Calculated properties

Calculations on KCuZrS₃ (Cmcm) with r2SCAN yield a high-frequency dielectric constant ε_∞ (r2SCAN) of 7.10. Calculations on Si₂(CN₂)N₂ (Aea2) with r2SCAN yield a high-frequency dielectric constant ε_∞ (r2SCAN) of 3.34. With r2SCAN, we obtain for chalcopyrite magnesium germanium phosphide a high-frequency dielectric constant ε_∞ (r2SCAN) of 8.36. Calculations on MgZnPtO₄ (Imma) with r2SCAN yield a high-frequency dielectric constant ε_∞ (r2SCAN) of 4.88. With r2SCAN, we obtain for In₃GaP₄ (P4̄3m) a high-frequency dielectric constant ε_∞ (r2SCAN) of 9.72. Calculations on Ca₄ZnO₅ (R3̄m) with r2SCAN yield a high-frequency dielectric constant ε_∞ (r2SCAN) of 3.77. Calculations on CsGa₃(SeO₃)₂F₆ (P6₃mc) with r2SCAN yield a high-frequency dielectric constant ε_∞ (r2SCAN) of 2.67. With r2SCAN, we obtain for BaTm₂O₄ (Cmcm) a high-frequency dielectric constant ε_∞ (r2SCAN) of 3.97. Calculations on Li2SnSe3 (Cc) with r2SCAN yield a high-frequency dielectric constant ε_∞ (r2SCAN) of 5.20. With r2SCAN, we obtain for Ba₄Hf₃O₁₀ (I4/mmm) a high-frequency dielectric constant ε_∞ (r2SCAN) of 4.21. Calculations on YScSe₃ (Pnma) with r2SCAN yield a high-frequency dielectric constant ε_∞ (r2SCAN) of 8.55. Calculations on CsNaZnTe₂ (C2/c) with r2SCAN yield a high-frequency dielectric constant ε_∞ (r2SCAN) of 4.83. With r2SCAN, we obtain for Hf3SnO8 (P2) a high-frequency dielectric constant ε_∞ (r2SCAN) of 4.32. With r2SCAN, we obtain for BaLa₂ZnO₅ (I4/mcm) a high-frequency dielectric constant ε_∞ (r2SCAN) of 4.45. Calculations on wurtz-stannite Li₂CdSnS₄ with r2SCAN yield a high-frequency dielectric constant ε_∞ (r2SCAN) of 4.58. With r2SCAN, we obtain for Zn₂SiTe₄ (I4̄) a high-frequency dielectric constant ε_∞ (r2SCAN) of 8.72.